Simulation summary

compound, space group, system, theory, energy relative to the P3̄m1 phase [meV atom⁻¹]
Sc₂CI₂, R3̄m, initialized in the R3̄m phase, SevenNet-l3i5+D3(BJ) (machine-learned potential), -1.21